{"formula": "hcp Al", "sg": "P6₃/mmc", "case": "uniaxially strained by +1.6% along [0001], zero transverse strain", "xc": "HISS", "calculated band gap [eV]": 0.00, "lab value": "unstrained Al (phase not stated): band gap = 0 eV (a metal, no gap)"}
{"formula": "TiMoCN", "sg": "P6̄", "case": "keeping the ZrMoCN lattice", "xc": "optB88-vdW", "density of states within about 0.4 eV of the Fermi level [states/eV per atom]": 0.487}
{"formula": "magnesium zinc oxide MgZn₂O₃", "sg": "I4̄m2", "xc": "PBEsol on HSE06 bands + spin-orbit coupling", "remark": "doubtful", "electron mobility at 300 K (mean over directions) [cm²/(V s)]": 243.9, "electron mobility at 300 K (in the basal plane) [cm²/(V s)]": 245.5, "electron mobility at 300 K (along c) [cm²/(V s)]": 240.8, "electron mobility at 300 K (in the strained plane, on average) [cm²/(V s)]": 245.5, "electron mobility at 300 K (normal to the strained plane) [cm²/(V s)]": 240.8}
{"formula": "Zn₃Ga₃SbAs₂S₃", "sg": "Cm", "xc": "DFT (PBEsol)", "volume [Å³/atom]": 22.0}
{"formula": "iron scandium fluoride FeScF₆", "sg": "R3̄", "xc": "r²SCAN+rVV10", "magnetic moment [μB/atom]": 0.62}
{"formula": "Si₇C", "sg": "P4̄m2", "case": "+1% biaxial strain in (001), no Poisson relaxation", "xc": "MS1", "energy relative to the unstrained cell [meV/atom]": 2.740, "mean in-plane stress, positive in tension [GPa]": 2.549}
{"formula": "silver indium selenide AgInSe₂", "sg": "R3̄m", "xc": "r²SCAN+rVV10", "calculated band gap [eV]": 0.00, "lab value": "AgInSe2 (chalcopyrite, I-42d): band gap = 1.24 eV"}
{"formula": "CuPt-ordered In₀.₅Al₀.₅P", "case": "-1% biaxial strain parallel to (0001)", "xc": "DFT (PBEsol)", "volume [Å³/atom]": 22.5}
{"formula": "Yb-Ni-Cd compound YbNi₄Cd", "sg": "F4̄3m", "case": "-1% biaxial strain parallel to (111)", "xc": "DFT (PBEsol)", "lowest optical phonon at the zone centre (negative if imaginary) [cm⁻¹]": 128.1}
{"formula": "ScAlCO", "sg": "P6₃mc", "xc": "DFT (PBEsol)", "remark": "without LO-TO splitting", "highest zone-center phonon [cm-1]": 806}
{"formula": "ZrCu2Ga", "sg": "Fm-3m", "case": "-0.75% uniaxial strain along [111]", "xc": "hybrid DFT (HSE06)", "volume [Å³/atom]": 14.9}
{"formula": "Al₂CS", "sg": "P4̄m2", "xc": "SCAN", "remark": "doubtful: it includes the strain energy of another functional's geometry", "formation energy [eV/atom]": -0.71}